According to hybrid DFT (HSE06), BiHfSb (space group #129) (1 + 1 superlattice) has a theoretical band gap of 0.00 eV.